Computed values

At the DD-r2SCAN level, molybdenum at an interstitial site (Mo_i) in monoclinic HfO2 (M_tot = 1 μ_B at q = +1, M_tot = 0 μ_B at q = 0) (remark: the spin is unsure; such values missed their lab check) shows a photon energy of vertical emission on electron capture at charge +1, if radiative of 0.76 eV and a vertical photoionisation energy for electron release from charge state 0 of 2.44 eV. According to r2SCAN+rVV10, Si(OEt)4 adsorbed on bare Co(0001) (associative (non-dissociative) adsorption at 0.68 nm⁻²) has a shortest O-Co bond length between adsorbate and surface of 2.23 Å, a largest C-O bond length change, adsorbed minus free molecule of 0.028 Å and a largest Si-O bond length change, adsorbed minus free molecule of 0.011 Å. At the r2SCAN+rVV10 level, adsorbed TiF4 on the hydroxylated (-111) surface of monoclinic ZrO2, with 4.5 bridging OH groups per nm² (associative (non-dissociative) adsorption at 0.75 nm⁻²) (remark: a bond of the surface opens) shows a surface preparation energy (distortion to the adsorption geometry) of 1.33 eV, an adsorbate distortion energy of 2.05 eV, an interaction energy of adsorbate and substrate frozen in their adsorbed geometries of -6.50 eV, a nonlocal dispersion contribution to the adsorption energy of -0.34 eV, a ΔZPE of adsorption of 0.04 eV and a largest harmonic wavenumber of the adsorbed species of 701 cm⁻¹. According to r2SCAN ΔSCF on r2SCAN+rVV10 geometries, an N atom (in C6H18HfN3; bonded to 2 C and Hf; one of 3 alike) of the adsorbed product of the step Si-H* + Hf(NMe2)4 → Si-Hf(NMe2)3* + HNMe2 on fully H-covered 4H-SiC(0001) (one adatom on each surface Si site) (surface concentration Γ = 1.02 nm⁻²) (remark: not checked against measurements; the product may have lower forms) has a ΔE_B(N 1s) vs. N bonded to 2 C and 1 Hf in Hf(NMe2)4(g) of 0.29 eV, an initial-state component of the N 1s XPS chemical shift with respect to N bonded to 2 C and Hf in gaseous tetrakis(dimethylamido)hafnium of 1.46 eV and a screening contribution ΔE_scr to the N 1s XPS shift from N with 2 C and one Hf as nearest neighbours in Hf(NMe2)4 vapour of -1.17 eV. According to ωB97X-D3(BJ), gaseous SiF3O (name: trifluorosiloxy radical) has a silicon–oxygen distance of 1.656 Å, a Si–F distance (center to ligand) of 1.571 Å, a smallest F–Si–F valence angle of 107 degrees, a ∠(F–Si–F)_max of 110 degrees, a smallest ∠(F–Si–O) of 106 degrees and a largest fluorine–silicon–oxygen bond angle of 111 degrees. According to GGA-PBEsol, cerium-doped ZrO2, monoclinic P21/c polymorph, 9.38% cation-site doping (unstressed, disorder represented by a single Zr29Ce3O64 quasirandom cell) (remark: not checked against measurements) has a direction-averaged optical permittivity of 5.50. According to transition-state theory on rev-vdW-DF2//r2SCAN+rVV10, pentakis(dimethylamido)tantalum adsorbed on a full inhibitor layer of aniline (bound by aniline → C6H6N* + ½ H2; 2.0 per nm²), less one molecule per cell, on clean W(110) surface (lateral cell area 1.48 nm², under 10 Pa of gas) (remark: not checked against measurements; with estimated vibrations) has a common logarithm of the fraction of sites occupied by the intact molecule at equilibrium at 250 °C, disregarding reactions of -6.8. At the HSE level, germanium on a lattice site next to hydrogen at an interstitial site (Ge_Si–H_i) in Si-I (defect charge 0, electron spin 1/2, point symmetry close to C_3v) (remark: this charge is never the stable one; probably depends on the cell's size) shows a combined contribution of all germanium atoms to the net spin magnetisation of 0.16 electrons, a combined contribution of all hydrogen atoms to the net spin magnetisation of 0.06 electrons and a combined contribution of all silicon atoms to the net spin magnetisation of 0.78 electrons. According to HSE06 on r2SCAN geometries, InP (F-43m) with 6.25% of the In atoms replaced by Be (1.2×10²¹ cm⁻³) (regular array of uncharged dopant atoms, r2SCAN+rVV10-optimized cell of the undoped host, spin-orbit effects omitted) (remark: this method missed its lab check) has an absorption-edge blueshift of 0.517 eV, a free-hole optical mass m_opt of 0.536 m_0 and an unscreened free-carrier plasma energy of 1.78 eV. At the LAK + Boltzmann transport with a constant mean free path level, HfVSi in P4/nmm (r2SCAN structure) (remark: the same calculation in r2SCAN missed its lab check; so anisotropic that a polycrystal's value can lie far from the mean) shows an apparent carrier conc. n_Hall at 295 K (from magnitude of avg. R_H) of 4.49 ×10²² cm⁻³ and a Hall mobility at 295 K divided by the mean free path in nm of 0.848 cm²/Vs. At the RPBE//rev-vdW-DF2 level, the reaction MoO2(acac)2* → MoO2(CH3C(O)CC(CH3)O)(acac)* + H* on Mo(110) (acac: acetylacetonate) shows a forward activation barrier from the adsorbed reactant of 0.70 eV and an E_a,app (from the gas-phase reactant) of -2.04 eV. According to ωB97M-V//PBE0-D3(BJ), the gas-phase reaction TiBr(NMe2)3 → Ti(NMe2)3 + Br (remark: unsure, as CCSD(T) disagrees) has a reaction enthalpy for bond cleavage at 298 K of 393.0 kJ/mol, a reaction free energy at 298 K and 1 bar of 351 kJ/mol, a reaction free energy at 500 K and 1 bar of 321 kJ/mol and a reaction free energy at 700 K and 1 bar of 292 kJ/mol.